DFT results

r2SCAN+rVV10 predicts that SiMe3(NHSiMe3) adsorbed on bare rutile SnO2(110) (coverage 0.78 per nm², reacted: split into SiC3H10N (on O) and SiC3H9 (on O), 1 Si-C and 1 Si-N bonds opened and 1 C-N bond formed) (remark: not checked against measurements; electrons probably enter the slab's conduction band, so it's sensitive to the cell and method; depends on the slab's thickness; other products may be lower) has a reactive adsorption energy E_ads vs. gas-phase adsorbate (more negative = stronger binding) of -3.06 eV. HSE06-D3//r2SCAN+rVV10 predicts that SiH2I2 adsorbed on bare GaN(10-10) (coverage 1.01 per nm², reacted: split into SiH2I (on Ga and N) and I (on Ga), 1 I-Si bond opened) (remark: not checked against measurements; other products may be lower) has a reactive adsorption energy E_ads vs. gas-phase adsorbate (more negative = stronger binding) of -4.01 eV. vdW-DF2 predicts that O3/RuO2(110), clean surface (coverage 0.85 per nm², reacted: split into O2 (on Ru) and O (on Ru), 1 O-O bond opened) (remark: the same calculation in r2SCAN+rVV10 missed its lab check; other products may be lower) has a reactive adsorption energy E_ads vs. gas-phase adsorbate (more negative = stronger binding) of -3.55 eV. vdW-DF2 gives RuO4 adsorbed on bare Ti-terminated TiN(111) (coverage 1.08 per nm², reacted: split into Ru (on Ti) and 4 × O (on Ti), 4 Ru-O bonds opened) (remark: the same calculation in r2SCAN+rVV10 missed its lab check; other products may be lower) a reactive adsorption energy E_ads vs. gas-phase adsorbate (more negative = stronger binding) of -19.29 eV. RPBE-D3//r2SCAN+rVV10 predicts that HBr adsorbed on α-cristobalite SiO2(101) with 4.9 NH2 per nm² (coverage 0.61 per nm², reacted: split into Br (unbound) and H (on N), 1 Br-H bond opened) (remark: not checked against measurements; the surface is metastable, as it has a lower form; other products may be lower) has a reactive adsorption energy E_ads vs. gas-phase adsorbate (more negative = stronger binding) of -0.88 eV. r2SCAN+rVV10 gives GaEt3 adsorbed on fluorinated rutile TiO2(110), with 5.2 terminal F and 5.2 bridging F per nm² (coverage 0.87 per nm², reacted: split into GaC4H10 (on F) and C2H5 (on F), 1 Ga-C bond opened) (remark: not checked against measurements; a self-trapped state could be lower; the gap nearly closes, so it's sensitive to the cell and method; depends on the slab's thickness; the surface is metastable, as it has a lower form) a reactive adsorption energy E_ads vs. gas-phase adsorbate (more negative = stronger binding) of -2.05 eV. HSE06-D3//r2SCAN+rVV10 predicts that Cl2 adsorbed on bare GaAs(110) (coverage 0.74 per nm², reacted: split into Cl (on As) and Cl (on Ga), 1 Cl-Cl bond opened) (remark: the same calculation in r2SCAN+rVV10 missed its lab check; other products may be lower) has a reactive adsorption energy E_ads vs. gas-phase adsorbate (more negative = stronger binding) of -3.43 eV. ωB97M-V//r2SCAN+rVV10 predicts that GaMe3 adsorbed on bare β-Si3N4(10-10) (coverage 0.76 per nm², reacted: split into GaCH3 (on N) and 2 × CH3 (on Si), 2 Ga-C bonds opened) (remark: not checked against measurements; other products may be lower) has a reactive adsorption energy E_ads vs. gas-phase adsorbate (more negative = stronger binding) of -7.45 eV.